## Li2ZnSiGeO6 (P2)
PBE+D3 results
energy of mixing from Li2ZnGe2O6 and Li2ZnSi2O6 in the P2 structure: 6.575 meV/atom